PBEsol (partly with r2SCAN force constants) + T-matrix and Boltzmann transport predicts that W at the In position (WIn) in ZnInGaO₄ (indium gallium zinc oxide) in #160 (ordered host, 1×10²⁰ defects per cm³ in charge state +3, at 300 K, within the RTA, excluding free-carrier scattering) (remark: the same calculation in r2SCAN missed its lab check on dopants that give free carriers; the defect's scattering is probably a little low; the change in the bonds probably reaches beyond the atoms calculated; the real, disordered material conducts heat much less well) has an upper cutoff frequency for 50% of the cumulative phonon thermal conductivity of 1.2 THz and a MFP below which phonons contribute 50% of the lattice thermal conductivity of 290 nm.

PBEsol (partly with r2SCAN force constants) + T-matrix and Boltzmann transport gives interstitial As in MgO in Fm-3m (charge +3, no free-carrier scattering, 1e20 defects/cm³, 300 K, relaxation-time approximation) (remark: the same calculation in r2SCAN missed its lab check on dopants that give free carriers; the defect's scattering is probably a little low) an upper cutoff frequency for 50% of the cumulative phonon thermal conductivity of 5.6 THz and a MFP below which phonons contribute 50% of the lattice thermal conductivity of 18 nm.

PBEsol (partly with r2SCAN force constants) + T-matrix and Boltzmann transport gives W at the Al position (WAl) in AlN (aluminum nitride) (BTE-RTA, T = 300 K, q = +3, n_def = 1e20 cm⁻³, carrier-phonon scattering not included) (remark: the same calculation in r2SCAN missed its lab check on dopants that give free carriers; the defect's scattering is probably a little low) an upper cutoff frequency for 50% of the cumulative phonon thermal conductivity of 5.8 THz and a MFP below which phonons contribute 50% of the lattice thermal conductivity of 35 nm.

PBEsol (partly with r2SCAN force constants) + T-matrix and Boltzmann transport predicts that O at the P position (OP) in InP (indium phosphide) (neutral charge state, 1 unpaired electron, defect concentration 1 × 10²⁰ cm⁻³, T = 300 K, RTA) (remark: the same calculation in r2SCAN missed its lab check; leaves out scattering by the defect's spin or reorientation) has an upper cutoff frequency for 50% of the cumulative phonon thermal conductivity of 1.3 THz and a MFP below which phonons contribute 50% of the lattice thermal conductivity of 510 nm.

PBEsol (partly with r2SCAN force constants) + T-matrix and Boltzmann transport predicts that a substitutional In dopant (InSi) in Si (silicon) (BTE-RTA, T = 300 K, q = -1, n_def = 1e20 cm⁻³, carrier-phonon scattering not included) (remark: the same calculation in r2SCAN missed its lab check on dopants that give free carriers) has an upper cutoff frequency for 50% of the cumulative phonon thermal conductivity of 1.5 THz and a MFP below which phonons contribute 50% of the lattice thermal conductivity of 500 nm.

HSE06 (partly with r2SCAN force constants) + T-matrix and Boltzmann transport predicts that Er substituting for In in bixbyite In₂O₃ in Ia3̄ (C2-symmetric In site, neutral, 1e20 defects/cm³, 300 K, relaxation-time approximation) (remark: the same calculation in r2SCAN missed its lab check) has an upper cutoff frequency for 50% of the cumulative phonon thermal conductivity of 1.5 THz and a MFP below which phonons contribute 50% of the lattice thermal conductivity of 120 nm.

r2SCAN + T-matrix and Boltzmann transport predicts that Mo at the Si position (MoSi) in 4H-silicon carbide (4H polytype, quasicubic silicon site, +2 charge state, defect density 1 × 10²⁰ cm⁻³, relaxation time approximation at 300 K without phonon-electron scattering) (remark: this method missed its lab check on dopants that give free carriers; the defect's scattering is probably a little low) has an upper cutoff frequency for 50% of the cumulative phonon thermal conductivity of 2.4 THz and a MFP below which phonons contribute 50% of the lattice thermal conductivity of 1600 nm.

r2SCAN + T-matrix and Boltzmann transport predicts that a substitutional O dopant (OGe) in Ge (germanium) (neutral charge state, relaxed off-site O, defect density 1e20 cm^-3, relaxation time approximation at 300 K) (remark: this method missed its lab check; rough, as an atom is too loosely held to be harmonic; sensitive to a small gap between the defect's levels) has an upper cutoff frequency for 50% of the cumulative phonon thermal conductivity of 0.84 THz and a MFP below which phonons contribute 50% of the lattice thermal conductivity of 680 nm.